DFT results

Q: What does r²SCAN+U give for monoclinic Cs<sub>7</sub>Ni<sub>2</sub>Cl<sub>11</sub> in C2/m, #12?
A: The formation enthalpy is -1.86 eV per atom.

Q: What does r²SCAN+rVV10 give for orthorhombic TaNCl in Pmmn, #59?
A: The formation enthalpy is -1.42 eV per atom.